First-principles data

BaSc₂(P₂O₇)₂ in P-1; DFT-r2SCAN; O 2p electron count per atom (filled states): 5.0; occupied O 2p band center relative to the valence band maximum: -2.59 eV
Cs2PaW3O12 in R-3m; DFT-r2SCAN; W 5d electron count per atom (filled states): 3.1; W 5d-band center vs. EF (occupied states): -6.94 eV; O 2p electron count per atom (filled states): 4.8; O 2p-band center vs. EF (occupied states): -5.27 eV
Mg4Ga in Imma; DFT-r2SCAN; Ga 4s electron count per atom (filled states): 1.7; Ga 4s-band center vs. EF (occupied states): -6.15 eV; Ga 4p electron count per atom (filled states): 3.6; Ga 4p-band center vs. EF (occupied states): -2.60 eV
zinc manganese protactinium oxide (ZnMnPa₂O₈) in C2; DFT-r2SCAN; Pa 5f electron count per atom (filled states): 1.4; occupied Pa 5f band center relative to the valence band maximum: -2.05 eV; O 2p electron count per atom (filled states): 4.7; occupied O 2p band center relative to the valence band maximum: -2.50 eV
Ti-Nb-Sn compound Ti₃NbSn₂ in P-3m1; DFT-r2SCAN; Ti 3d electron count per atom (filled states): 3.0; Ti 3d-band center vs. EF (occupied states): -1.70 eV; Nb 4d electron count per atom (filled states): 4.5; Nb 4d-band center vs. EF (occupied states): -1.87 eV; Sn 5s electron count per atom (filled states): 1.3; Sn 5s-band center vs. EF (occupied states): -8.52 eV
lanthanum palladium silicide (La₂Pd₃Si) in Fmmm; DFT-r2SCAN; La 5d electron count per atom (filled states): 1.9; La 5d-band center vs. EF (occupied states): -2.36 eV; La 4f electron count per atom (filled states): 0.2; La 4f-band center vs. EF (occupied states): -1.95 eV; Pd 4d electron count per atom (filled states): 9.3; Pd 4d-band center vs. EF (occupied states): -3.19 eV
RbNa2LiH4 in Cmcm; DFT-r2SCAN; Rb 4p electron count per atom (filled states): 6.0; occupied Rb 4p band center relative to the valence band maximum: -10.41 eV; H 1s electron count per atom (filled states): 1.6; occupied H 1s band center relative to the valence band maximum: -0.93 eV
La-Ni-Cu compound La₂NiCu₂ in C2/m; DFT-r2SCAN; Cu 3d electron count per atom (filled states): 9.7; Cu 3d-band center vs. EF (occupied states): -3.24 eV
lanthanum palladium silicide (La₂Pd₆Si₃) in P-62m; DFT-r2SCAN; La 5d electron count per atom (filled states): 2.1; La 5d-band center vs. EF (occupied states): -2.69 eV; La 4f electron count per atom (filled states): 0.2; La 4f-band center vs. EF (occupied states): -2.18 eV; Pd 4d electron count per atom (filled states): 9.3; Pd 4d-band center vs. EF (occupied states): -3.30 eV
barium manganese platinum antimonide (Ba₂MnPt₃Sb₄) in P-4m2; r2SCAN+rVV10; Ba 5p electron count per atom (filled states): 6.0; Ba 5p-band center vs. EF (occupied states): -13.50 eV; Mn 3d electron count per atom (filled states): 5.5; Mn 3d-band center vs. EF (occupied states): -3.47 eV; Pt 5d electron count per atom (filled states): 9.2; Pt 5d-band center vs. EF (occupied states): -3.40 eV
barium bismuth arsenide (Ba₄BiAs₂) in I-42d; r2SCAN+rVV10; As 4s electron count per atom (filled states): 1.8; As 4s-band center vs. EF (occupied states): -8.80 eV; As 4p electron count per atom (filled states): 4.8; As 4p-band center vs. EF (occupied states): -0.78 eV
nickel hafnium fluoride (NiHfF₆) in Fm-3m; r2SCAN+U; Ni 3d electron count per atom (filled states): 8.1; occupied Ni 3d band center relative to the valence band maximum: -1.28 eV; Hf 5d electron count per atom (filled states): 1.4; occupied Hf 5d band center relative to the valence band maximum: -3.69 eV; F 2p electron count per atom (filled states): 5.6; occupied F 2p band center relative to the valence band maximum: -2.81 eV
Zr-Ni-Au-Al compound ZrNiAuAl in P6₃mc; DFT-r2SCAN; Zr 4d electron count per atom (filled states): 3.1; Zr 4d-band center vs. EF (occupied states): -2.69 eV; Ni 3d electron count per atom (filled states): 8.9; Ni 3d-band center vs. EF (occupied states): -2.16 eV; Au 5d electron count per atom (filled states): 9.5; Au 5d-band center vs. EF (occupied states): -5.98 eV
ordered LiGa₀.₅Al₀.₅Te₂ in I-4; r2SCAN+rVV10; Ga 4s electron count per atom (filled states): 1.1; occupied Ga 4s band center relative to the valence band maximum: -6.69 eV; Ga 4p electron count per atom (filled states): 1.9; Al 3p electron count per atom (filled states): 1.8; Te 5s electron count per atom (filled states): 1.7; occupied Te 5s band center relative to the valence band maximum: -10.52 eV
Rb₂NaZn₂H₅C₄O₁₄ in P2₁/c; r2SCAN+rVV10; Rb 4p electron count per atom (filled states): 6.0; occupied Rb 4p band center relative to the valence band maximum: -8.62 eV; Zn 3d electron count per atom (filled states): 10; occupied Zn 3d band center relative to the valence band maximum: -4.25 eV; H 1s electron count per atom (filled states): 0.4; occupied H 1s band center relative to the valence band maximum: -7.55 eV
KB₅O₇(OH)₂·H₂O in P2₁/c; r2SCAN+rVV10; O 2p electron count per atom (filled states): 4.9; occupied O 2p band center relative to the valence band maximum: -2.80 eV
LiSr4Tl3 in R-3m; DFT-r2SCAN; Tl 6s electron count per atom (filled states): 1.7; Tl 6s-band center vs. EF (occupied states): -6.44 eV; Tl 6p electron count per atom (filled states): 2.9; Tl 6p-band center vs. EF (occupied states): -1.10 eV
Sc-Ni-Ru-In compound ScNiRuIn in F-43m; DFT-r2SCAN; Sc 3d electron count per atom (filled states): 1.8; Sc 3d-band center vs. EF (occupied states): -2.32 eV; Ni 3d electron count per atom (filled states): 8.9; Ni 3d-band center vs. EF (occupied states): -2.04 eV; Ru 4d electron count per atom (filled states): 7.6; Ru 4d-band center vs. EF (occupied states): -1.97 eV
V-Co-Zn compound VCo₃Zn₂ in Cmmm; DFT-r2SCAN; V 3d electron count per atom (filled states): 4.0; V 3d-band center vs. EF (occupied states): -2.52 eV; Co 3d electron count per atom (filled states): 8.0; Co 3d-band center vs. EF (occupied states): -2.19 eV; Zn 3d electron count per atom (filled states): 9.9; Zn 3d-band center vs. EF (occupied states): -7.37 eV
L12 TaCo3 in Pm-3m; DFT-r2SCAN; Ta 5d electron count per atom (filled states): 4.1; Ta 5d-band center vs. EF (occupied states): -3.36 eV; Co 3d electron count per atom (filled states): 7.9; Co 3d-band center vs. EF (occupied states): -2.01 eV
Sc₅SiTe₅ in C2/m; r2SCAN+rVV10; Te 5p electron count per atom (filled states): 4.6; Te 5p-band center vs. EF (occupied states): -3.51 eV
mercury thallium sulfide (HgTl₂S) in R3m; r2SCAN+rVV10; Hg 5d electron count per atom (filled states): 10; Hg 5d-band center vs. EF (occupied states): -7.19 eV; Tl 6s electron count per atom (filled states): 1.8; Tl 6s-band center vs. EF (occupied states): -5.52 eV; Tl 6p electron count per atom (filled states): 1.3; S 3p electron count per atom (filled states): 4.6
C₁₀H₁₂CoN₂O₆S in C2/c; r2SCAN+rVV10; N 2p electron count per atom (filled states): 3.4; occupied N 2p band center relative to the valence band maximum: -5.20 eV; H 1s electron count per atom (filled states): 0.6; occupied H 1s band center relative to the valence band maximum: -7.03 eV; Co 3d electron count per atom (filled states): 7.2; occupied Co 3d band center relative to the valence band maximum: -1.73 eV
Sc8SiTe4Se3 in R-3m; DFT-r2SCAN; Te 5p electron count per atom (filled states): 4.7; Te 5p-band center vs. EF (occupied states): -4.10 eV; Se 4p electron count per atom (filled states): 4.7; Se 4p-band center vs. EF (occupied states): -5.24 eV
Sc3PdSe in Cmcm; DFT-r2SCAN; Sc 3d electron count per atom (filled states): 1.8; Sc 3d-band center vs. EF (occupied states): -1.82 eV; Pd 4d electron count per atom (filled states): 9.2; Pd 4d-band center vs. EF (occupied states): -3.59 eV; Se 4p electron count per atom (filled states): 4.7; Se 4p-band center vs. EF (occupied states): -4.83 eV
KSO₂Br in Pmmn; r2SCAN+rVV10; O 2p electron count per atom (filled states): 4.7; occupied O 2p band center relative to the valence band maximum: -4.20 eV
copper indium aluminum selenide (CuInAl₄Se₈) in C2; DFT-r2SCAN; Se 4p electron count per atom (filled states): 4.6; occupied Se 4p band center relative to the valence band maximum: -3.14 eV
CaMnP₄O₁₂ in C2/c; r2SCAN+U; Mn 3d electron count per atom (filled states): 5.1; occupied Mn 3d band center relative to the valence band maximum: -1.64 eV; P 3p electron count per atom (filled states): 1.1; occupied P 3p band center relative to the valence band maximum: -6.66 eV; O 2p electron count per atom (filled states): 5.0; occupied O 2p band center relative to the valence band maximum: -4.03 eV
palladium copper selenide (Pd₁₂Cu₆Se) in R-3; DFT-r2SCAN; Pd 4d electron count per atom (filled states): 9.4; Pd 4d-band center vs. EF (occupied states): -2.57 eV; Cu 3d electron count per atom (filled states): 9.8; Cu 3d-band center vs. EF (occupied states): -2.08 eV; Se 4p electron count per atom (filled states): 4.1; Se 4p-band center vs. EF (occupied states): -5.39 eV
ordered Cd₀.₅Zn₀.₅O in P-4m2; DFT-r2SCAN; Cd 4d electron count per atom (filled states): 9.9; occupied Cd 4d band center relative to the valence band maximum: -6.86 eV; Zn 3d electron count per atom (filled states): 9.9; occupied Zn 3d band center relative to the valence band maximum: -4.51 eV; O 2p electron count per atom (filled states): 5.4; occupied O 2p band center relative to the valence band maximum: -2.52 eV
europium niobium oxide (Eu₃NbO₆) in P2₁/c; DFT-r2SCAN; Eu 5d electron count per atom (filled states): 0.9; occupied Eu 5d band center relative to the valence band maximum: -4.94 eV; Eu 4f electron count per atom (filled states): 6.7; occupied Eu 4f band center relative to the valence band maximum: -0.46 eV; Nb 4d electron count per atom (filled states): 2.5; occupied Nb 4d band center relative to the valence band maximum: -6.10 eV
Sc-Ni-Al compound Sc₂Ni₆Al in P-3m1; DFT-r2SCAN; Sc 3d electron count per atom (filled states): 1.9; Sc 3d-band center vs. EF (occupied states): -2.27 eV; Ni 3d electron count per atom (filled states): 8.9; Ni 3d-band center vs. EF (occupied states): -1.88 eV; Al 3p electron count per atom (filled states): 2.6; Al 3p-band center vs. EF (occupied states): -3.41 eV